DFT results

cubic BAs(110) on a cubic MgAl2O4(110) substrate by r²SCAN+rVV10 => ideal work of separation (W_sep) 1.49 J/m^2, minimum distance across the interface d_min 1.44 Å, interface dipole 1.55 eV
rhombohedral GeTe(11-20) on a trigonal ZrSe2(0001) substrate by r²SCAN+rVV10 => ideal work of separation (W_sep) 0.30 J/m^2, minimum distance across the interface d_min 3.31 Å, interface dipole -0.63 eV
hexagonal SrP(10-10) on a CrVO4-type InVO4(001) substrate by r²SCAN+rVV10 => ideal work of separation (W_sep) 2.09 J/m^2, minimum distance across the interface d_min 2.40 Å, interface dipole -0.61 eV
F-43m AlSb(110) on F-43m CuI(110) by r²SCAN+rVV10 => ideal work of adhesion 0.89 J/m^2, closest atomic contact across the interface 2.48 Å, interface dipole 0.26 eV
Fd-3m YRh2(111) on I4/mcm Zr2Ni(110) by r²SCAN+rVV10 => ideal work of separation (W_sep) 4.61 J/m^2, minimum distance across the interface d_min 2.51 Å, contact potential difference -0.23 eV
Pbam Ru5Si3(110) on P-6m2 WC(10-11) by r²SCAN+rVV10 => ideal work of separation (W_sep) 5.16 J/m^2, minimum distance across the interface d_min 1.98 Å, contact potential difference 0.53 eV
Cu(001) on TiO2-terminated cubic perovskite-structured SrTiO3(001) by r²SCAN+rVV10 (remark: this method failed a lab check: a work of adhesion's change between two substrates) => separation work 1.26 J/m^2, interfacial work of adhesion (bounded above by 2γ of the metal) 1.26 J/m^2, Young contact angle θY 112 degrees
rhombohedral Sb2Te3(0001) on a tetragonal CuAlS2(110) substrate by r²SCAN+rVV10 => ideal work of separation (W_sep) 0.28 J/m^2, minimum distance across the interface d_min 2.83 Å, interface dipole -0.87 eV
trigonal MgAl2C2(0001) on a CaFe2O4-type SrY2O4(100) substrate by r²SCAN+rVV10 => ideal work of separation (W_sep) 1.02 J/m^2, minimum distance across the interface d_min 1.83 Å, interface dipole 1.68 eV
cubic TaC(100) on a rhombohedral Bi2Te3(0001) substrate by r²SCAN+rVV10 (remark: this method failed a lab check: work of separation) => ideal work of separation (W_sep) 0.59 J/m^2
cubic MgAl2O4(110) on a tetragonal Ga2AsP(100) [zincblende (110)] substrate by r²SCAN+rVV10 => ideal work of separation (W_sep) 1.16 J/m^2, minimum distance across the interface d_min 1.93 Å, interface dipole -1.16 eV
tetragonal Nb3Si2(110) on a cubic SrTiO3(110) substrate by r²SCAN+rVV10 (remark: this method failed a lab check: work of separation) => ideal work of separation (W_sep) 2.18 J/m^2
hexagonal LaSeF(0001) on a trigonal SrZn2As2(0001) substrate by r²SCAN+rVV10 => ideal work of separation (W_sep) 0.53 J/m^2, minimum distance across the interface d_min 2.04 Å, interface dipole -0.57 eV
Fm-3m ZrB12(110) on I41/amd Sn(101) by r²SCAN+rVV10 => ideal work of separation (W_sep) 1.92 J/m^2, minimum distance across the interface d_min 2.35 Å, contact potential difference 0.08 eV
tetragonal La2O2Te(103) on a trigonal CaMg2Sb2(0001) substrate by r²SCAN+rVV10 => ideal work of separation (W_sep) 0.95 J/m^2, minimum distance across the interface d_min 2.01 Å, interface dipole -0.68 eV
Pm-3m YAg(111) on Fm-3m Ag(111) by r²SCAN+rVV10 => ideal work of separation (W_sep) 2.13 J/m^2, minimum distance across the interface d_min 2.77 Å, contact potential difference -1.03 eV